DFT results

## amorphous In-Ga-Zn oxide (In:Ga:Zn = 2:1:3), O atom (bonded to 1 In, 1 Ga and 2 Zn; 3.53 Å from the defect) at an O vacancy (charge +2; the missing O was bonded to 2 In and 1 Zn; nearest metals Zn at 2.1 Å, In at 2.2 Å, In at 2.3 Å, In at 3.3 Å and Zn at 3.5 Å)
HSE06 on r²SCAN geometries results
remark: such values missed their lab check; a learned potential made the glass
NQCC C_Q for ¹⁷O: -1.31 MHz

## the reaction Mo(CH2CHCH2)Cp(CO)2* → Mo(CH2CHCH)Cp(CO)2* + H* on Mo(110) precovered with 4.6 H per nm², 1.75 nm² cell
RPBE//rev-vdW-DF2 results
apparent activation barrier, referenced to the gas-phase reactant: -1.59 eV
transition-state destabilization relative to the clean surface, both energies referenced to the gas (positive = less stable): -0.12 eV

## amorphous In-Sn oxide (In:Sn = 9:1)
DFT-r2SCAN results
remark: a learned potential made the glass; not checked against measurements
population of 3-fold O sites as a share of all O: 34 %
population of 4-fold O sites as a share of all O: 66 %
population of 5-fold O sites as a share of all O: 1 %

## a-Al2O3 with F coverage of 7.2 nm⁻², Cl atom (bonded to Al, and to Al of the surface) of intact adsorbed AlMe2Cl, adsorbed at a surface density of 0.90 × 10¹⁴ per cm²
PBEsol ΔSCF on r²SCAN+rVV10 geometries results
remark: its lab check passed, but had no case like this; one small patch, and a learned potential made the glass; the surface is metastable, as it has a lower form; a bond of the surface opens
Cl 2p3/2 BE (vs. E_vac of the adsorbate-free surface, one-point calibration to experiment): 205.80 eV

## 0.50 ML O/W(110) in the (2×1) phase (3-fold hollow sites), reaction Hf(NEtMe)4 → Hf(NEtMe)3* + NEtMe* (Hf(NEtMe)4 = tetrakis(ethylmethylamido)hafnium), slab cell with a surface area of 1.13 nm²
RPBE//r²SCAN+rVV10 results
remark: not checked against measurements
ΔE_rxn (separated reactants → adsorbed products): 0.59 eV

## adsorbed layer of CO on Si-terminated NbSi2(10-12), lateral cell area: 1.53 nm²
rev-vdW-DF2 results
remark: the surface itself rearranges; at best metastable in rev-vdW-DF2; a forced packing, past saturation
work function of the adsorbate-covered surface at 13.7 per nm²: 6.08 eV
average QTAIM (Bader) charge per adsorbate at 13.7 nm⁻²: -0.55 e

## Al(CH3)I(ads) → Al(CH3)(ads) + I(ads) on Al-terminated Al3Ta(110)
optB88-vdW//rev-vdW-DF2 results
remark: this method puts whole depositions too far uphill
ΔE_r (each adsorbed species calculated separately): 0.34 eV

## N_O in amorphous In-Zn oxide (In:Zn = 1:1), fourfold oxygen site, bonds of 1.93, 1.95 and 2.18 Å to Zn and 2.05 Å to In before defect formation
HISS results
remark: a learned potential made the glass; not checked against measurements, and a related check on crystals missed; one site in one model
V_O filling energy per ½N2 (charge 0 vacant, -1 occupied, ε_F at the CBM, negative if energy is released): 0.94 eV
V_O filling energy per ½N2 (charge +2 vacant, -1 occupied, ε_F at the CBM, negative if energy is released): 0.80 eV

## Zn dissolved interstitially in a-SiCN:H with 21% H, charge state 0, ground-state site in each structural model, averaged over models
DFT-r2SCAN results
remark: the glass is a bond-switching model; the guest binds to a flaw of the glass in some cells
QTAIM charge of Zn: 0.70 e
total spin moment M_tot: 0 μB

## platinum (Pt) (space group Fm-3m, no. 225), free-standing [110] NW (diameter 0.74 nm), periodic cell containing 8 atoms
DFT-PBEsol results
average bond length change upon relaxation from the ideal cut: -1.6 %
maximum internuclear distance across the wire: 5.6 Å

## amorphous AlOF, reaction Al* + 3 F* + 2 Hacac(g) → Al vacancy + AlF(acac)2(g) + 2 HF(g) at a top Al atom (originally bonded to 4 F and 2 O), in a rebuilt form of the surface, 1.39 nm² cell
r²SCAN+rVV10 results
remark: this method missed its lab check on which materials etch; one site of one small amorphous model
overall reaction energy per atom removed: 4.48 eV

## hafnon (hafnium orthosilicate), Hf vacancy, charge +2, spin 1, about C2 symmetry, nucleus: O with 1 Si at 1.70 Å and 1 Hf at 2.34 Å, with the most spin, mean of 2 alike
r²SCAN on HSE06 geometries results
remark: the state is in doubt; in a test radical the isotropic part was over 25% off the all-electron value
¹⁷O isotropic hyperfine coupling constant: -45.9 MHz
axial component of the ¹⁷O hyperfine tensor, (A∥ − A_iso)/2: -60.7 MHz

## the Rh vacancy on Rh/Si-terminated B20 RhSi(100), ideal cut, lowest-energy termination
RPBE results
remark: the same calculation in r2SCAN missed its lab check on pure metals' adatoms
E_m (faster of two perpendicular surface axes): 1.93 eV
activation energy of diffusion, formation plus migration (along the faster of two perpendicular surface axes, stoichiometric crystal at 300 °C): 2.94 eV
diffusion barrier along the slower of two orthogonal surface directions: 1.96 eV
activation energy of diffusion, formation plus migration (along the slower of two perpendicular surface axes, stoichiometric crystal at 300 °C): 2.98 eV

## a-Si3N4 with 4.3 NH2/nm² and 4.3 NH/nm², reaction N-H* + HfCp2Me2 → N-Hf(C5H5)2Me* + CH4 (HfCp2Me2 = bis(cyclopentadienyl)dimethylhafnium) at a full inhibitor layer of acetylacetone (enol) (bound by Hacac + NH2* → C5H7O2* + NH3; 3.4 per nm²), less one molecule per cell,, in-plane cell area 1.16 nm², pressure of the gas 10 Pa
transition-state theory on r²SCAN+rVV10 results
remark: not checked against measurements; its edge-sharing tetrahedra may be unusually reactive; one patch of a glass that a learned potential made; the slab has a lower form; with estimated vibrations
log10 of the site-normalised net rate (s⁻¹) at 150 °C, parallel reactions not considered: -26.0
log10 of the site-normalised net rate (s⁻¹) at 250 °C, parallel reactions not considered: -21.6
log10 of the site-normalised net rate (s⁻¹) at 350 °C, parallel reactions not considered: -18.6

## a-Si4O5N2, reaction Si-O + H2O → Si-OH + H-O of one molecule with one Si-O bond, at one 1.67 Å bond picked for a low product, with the attacked Si bonded to 3 O and 1 N, and the leaving O to 2 Si at an angle of 91° to the bond, with the molecule beside it, before it reacts
r²SCAN+rVV10 results
remark: a learned potential made the glass
Si–O distance (attacked atom to leaving atom): 1.68 Å
distance from the molecule-derived O to the attacked Si site: 3.92 Å
interatomic distance between the reacting molecule's O and the migrating H: 0.97 Å
distance between the leaving O and the transferred H: 5.21 Å

## moly disilicide (MoSi2) (space group I4/mmm, no. 139), isolated 0.45 nm thick (110) slab, 2 ML, T = 300 K, I ∥ [1-10]
PBEsol on rescaled r²SCAN geometries results
remark: not checked against measurements
width-normalised ballistic conductance for a chemical potential shift of -0.2 eV: 4.70 G₀/nm
width-normalised ballistic conductance for a chemical potential shift of -0.1 eV: 4.58 G₀/nm
width-normalised ballistic conductance for a chemical potential shift of +0.1 eV: 3.92 G₀/nm
width-normalised ballistic conductance for a chemical potential shift of +0.2 eV: 4.04 G₀/nm